Simulation summary

[RPBE] interstitial C at the coincidence interface of Pnma NiSi(010) with Ta-terminated WC-type TaN(0001), one impurity atom per 1.42 nm², near-coincidence match of 5:19 surface cells, in-plane rotation 7.4°, misfit accommodated by straining TaN 3.5% and -3% (remark: the same calculation in r2SCAN missed its lab check; an idealized interface, with no sites tried inside the TaN; the conductor would break within itself first): Δ(2γ_int) per solute atom in the Rice-Wang model, solute on the NiSi fracture surface (negative = embrittling) = 0.01 eV
[r²SCAN] Ta occupying Al sites at the coincidence-lattice interface of RuAl(110) against Ti-terminated TiN(111), one impurity atom per 1.64 nm², near-coincidence match of 13:21 surface cells, in-plane rotation 11.3°, misfit accommodated by straining TiN 1.7% and -1.2% (remark: this method missed its lab check; an idealized interface, with no sites tried inside the TiN; the conductor would break within itself first): Δ(2γ_int) per solute atom in the Rice-Wang model, solute on the RuAl fracture surface (negative = embrittling) = -0.16 eV, change in work of separation per unit area, solute on the RuAl fracture surface = -0.02 J m-2
[RPBE] S at the coincidence boundary between Ru (0001) and trigonal α-quartz SiO2 (0001) terminated by O, one impurity atom per 0.82 nm², near-coincidence match of 13:4 surface cells, in-plane rotation 13.9°, misfit accommodated by straining SiO2 -0.9% and -0.9% (remark: the same calculation in r2SCAN missed its lab check; an idealized interface, with no sites tried inside the SiO2; the fracture surfaces are metastable; the bare oxygen-rich face may have a lower form): Rice-Wang change in work of separation per solute atom, solute on the Ru fracture surface (negative if embrittling) = -2.11 eV
[RPBE] Ge at the coincidence interface of Ru(0001) with bcc Ta(110), one solute atom per 0.76 nm², matched at 6:5 surface cells, rotated by 19.5°, Ta strained by 0.2% and -1.8% (remark: the same calculation in r2SCAN missed its lab check; an idealized interface, with no sites tried inside the Ta; the conductor would break within itself first): Rice-Wang change in work of separation per solute atom, solute on the Ta fracture surface (negative if embrittling) = -0.61 eV
[PBEsol] Mn_Ni substitution at the CSL Σ9 (221)[1-10] symmetric tilt boundary in NiAl (CsCl structure), one solute per 0.74 nm² of boundary area (remark: not checked against measurements; the cut leaves faces that lie above the crystal's plain ones): free-surface minus interface segregation energy per solute atom (Rice-Wang, negative = embrittling), with the most stable site on either fracture surface = -0.08 eV
[r²SCAN] substitutional Ag on Al sites at the (112)[1-10] symmetric tilt grain boundary of θ-phase CuAl2, one solute per 0.83 nm² of boundary area (remark: not checked against measurements; the fracture surfaces are metastable): Rice-Wang change in work of separation per solute atom, solute left in its as-cleaved position (negative if embrittling) = 0.28 eV, ΔW_sep per unit area, no solute redistribution after cleavage = 0.05 J m-2, free surface segregation energy E_seg (bulk CuAl2 substitutional reference, solute not moved from its as-cleaved site, exothermic negative) = -0.28 eV
[RPBE] Si at the coincidence interface of Rh(111) with TiN(001), one solute atom per 1.00 nm², matched at 16:11 surface cells, rotated by 4.3°, TiN strained by 2.4% and -0.8% (remark: the same calculation in r2SCAN missed its lab check; an idealized interface, with no sites tried inside the TiN): Rice-Wang change in work of separation per solute atom, solute on the Rh fracture surface (negative if embrittling) = -0.21 eV
[RPBE] Sb_Si substitutional defect at the (103) symmetric [010]-tilt grain boundary in C11b MoSi2, one solute per 0.99 nm² of boundary area (remark: not checked against measurements): Rice-Wang change in work of separation per solute atom, solute left in its as-cleaved position (negative if embrittling) = -2.12 eV
[RPBE] N impurity in the Σ5 (001) twist GB of fcc Rh, one solute per 0.72 nm² of boundary area (remark: only its sign in r2SCAN was checked against measurements): Rice-Wang change in work of separation per solute atom, solute left in its as-cleaved position (negative if embrittling) = -0.79 eV
[r2SCAN+rVV10] Mn substituting for Al at the coincidence interface of Al-terminated θ-CuAl2(001) with two sheets of graphene, one solute atom per 1.08 nm², matched at 3:20 surface cells, rotated by 15°, graphene strained by 3.5% and -0.4% (remark: the same calculation in r2SCAN missed its lab check; an idealized interface, with no sites tried inside the graphene): Δ(2γ_int) per solute atom in the Rice-Wang model, solute on the CuAl2 fracture surface (negative = embrittling) = -0.04 eV, change in work of separation per unit area, solute on the CuAl2 fracture surface = -0.01 J m-2
[PBEsol] C11b-WSi2 (114)[1-10] STGB with interstitial O, one solute per 0.82 nm² of boundary area (remark: not checked against measurements): free-surface minus interface segregation energy per solute atom (Rice-Wang, negative = embrittling), with the most stable site on either fracture surface = -2.54 eV
[r²SCAN] Mn substituting for Ir at the coincidence interface of IrAl(110) with Ta-terminated WC-type TaN(0001), one solute atom per 1.14 nm², matched at 9:16 surface cells, rotated by 5.9°, TaN strained by -0.4% and -4.2% (remark: this method missed its lab check; an idealized interface, with no sites tried inside the TaN; the host has moments that may be an artifact; the conductor would break within itself first): Δ(2γ_int) per solute atom in the Rice-Wang model, solute on the IrAl fracture surface (negative = embrittling) = -0.80 eV, change in work of separation per unit area, solute on the IrAl fracture surface = -0.11 J m-2